First-principles data

According to r2SCAN+rVV10, Be2EuN2 (I4/mcm, #140) has a density ρ of 5.83 g cm⁻³, an energy above the convex hull of competing phases of -76 meV per atom, a cohesion energy of 5.25 eV atom⁻¹ and a N(EF) of 0.10 per eV per atom.

According to DFT (r2SCAN), GeNiO4Zn (112) (P4_122, #91) has a surface energy γ of 1.54 J/m².

According to DFT (r2SCAN), titanium oxide sulfate (P2_12_12_1, #19) has a formation energy from the elements of -2.22 eV atom⁻¹. When TiO(SO4) (phase not stated) is measured, the formation enthalpy is -1637 kJ/mol (298 K).

At the r2SCAN, harmonic level, pyrochlore yttrium hafnate shows a min ω_opt(Γ) (r2SCAN, < 0 if imaginary) of 48 1/cm, a highest q = 0 phonon frequency from the analytic part of the r2SCAN dynamical matrix of 800 1/cm, an ω_min at cell-doubling q-points (r2SCAN, negative if imaginary) of 50 1/cm, a r2SCAN most negative phonon frequency (0 if no imaginary modes) of 0 1/cm, a max. phonon freq. (r2SCAN) of 806 1/cm and a phonon DOS centroid (r2SCAN) of 324 1/cm.

At the HSE06, as a correction to r2SCAN level, BaMgO6SrW (001) (P4/nmm, #129) (remark: from the mean of two faces 2.0 eV apart; about 1.6 eV less on a face of like energy) shows an ionisation energy (IE) of the most stable crystal face calculated with HSE06 of 5.87 eV and an E_vac − EC (HSE06) of 1.47 eV.

According to G0W0@r2SCAN (with r2SCAN's spin-orbit coupling added), Sr8Bi5Br (I-4) has a calculated direct QP gap (G₀W₀+SOC) of 0.81 eV and a calculated Eg,dir − Eg (G0W0+SOC) of 0.00 eV.

According to DFT (r2SCAN), Ga2NiZr6 (11-20) (P-62m, #189) has a r²SCAN ΔE_ads(H) of -1.25 eV.

At the DFT (r2SCAN) level, InMo6RbSe6 (10-10) (P-6, #174) shows a surface energy γ of 0.14 J/m².

At the hybrid DFT (HSE06) level, thallous arsenate (P6_3, #173) shows a calculated energy band gap of 3.38 eV.

At the r2SCAN+rVV10 level, ScVSi (Immm) shows a density ρ of 4.11 g cm⁻³, an energy above the convex hull of competing phases of 39 meV per atom, a cohesion energy of 5.32 eV atom⁻¹ and a N(EF) of 0.53 per eV per atom.

According to DFT (r2SCAN), the (112) surface of Mg8NbPd40Sb7 (I4/mmm) has a surface energy γ of 1.40 J/m².

According to r2SCANh, CuGeNO (Pmc2_1, #26) (ISPIN = 1) has a calculated energy band gap of 2.05 eV.

At the DFT (r2SCAN) level, CrN32Ta15Zn8 (P1, #1) (remark: the magnetic order is undecided) shows a net spin moment of 0.02 μB per atom.

At the DFT (r2SCAN) level, Cu3Mg (Pmmn, #59) shows a shear elastic modulus of 39 GPa and a Young modulus of 104 GPa.

At the r2SCAN, against HSE06's band edges level, Mn on Sc's site in Sc2Se3 (Fddd) shows a donor energy level below the bottom of the conduction band of 1.26 eV, an EA − EV of 0.67 eV and an energy separation between the deepest defect level and the nearest band edge of 0.67 eV.

According to DFT (r2SCAN), tristrontium aluminate (001) (I4/mmm, #139) has an ionisation energy of 3.66 eV.

According to DFT (r2SCAN), a neutral Zn vacancy in Mg2ZnTe3 (Cc) (Zn-rich) has an E_f of 3.29 eV.

At the DFT (r2SCAN) level, the (101) surface of Ga24ZrGe5O48 (P2/m) shows an ionisation energy of 7.77 eV.

According to DFT (r2SCAN), BaGePd (111) (P2_13, #198) (remark: on the first side of (111), next to Pd) has a r2SCAN activation energy for dissociation of adsorbed H2 of 0.02 eV and a r²SCAN transition state energy for dissociative chemisorption of H2 of -0.10 eV.

According to r2SCAN+rVV10, Al2CLu6 (P4/mmm, #123) has a density ρ of 9.14 g cm⁻³, an energy above the convex hull of competing phases of 34 meV per atom, a cohesion energy of 5.15 eV atom⁻¹ and a N(EF) of 0.61 per eV per atom.

According to DFT (r2SCAN), GaLa3MnS7 (P6_3, #173) has a calculated energy band gap of 2.10 eV.

At the HSE06 with spin-orbit coupling level, MgHg2S3 (Imm2) shows a HSE06 direct–fundamental gap difference including SOC of 0.00 eV and an Eg(HSE06) − Eg(HSE06+SOC) of 0.01 eV.

According to DFT (r2SCAN), lead metatantalate (Pnma, #62) has a net spin moment of 0.00 μB per atom.

According to DFT (r2SCAN), CuPd6Sc (Fm-3m, #225) has a density ρ of 10.36 g cm⁻³, an energy above the convex hull of competing phases of 55 meV per atom, a cohesion energy of 4.50 eV atom⁻¹ and a N(EF) of 0.81 per eV per atom.